DFT results

crystal & method & length of the breaking Mo-O bond in the transition state [Å] & absolute value of the transition-state imaginary frequency, frozen slab [cm^-1] & net atomic Bader charges summed over the adsorbate in the transition state [e] & ΔE_ZPE‡ for the forward reaction [eV] \\
\hline
*Mo(OH) → *Mo + *OH on Mo(111) & rev-vdW-DF2 & 3.67 & 79 & -0.70 & -0.04 \\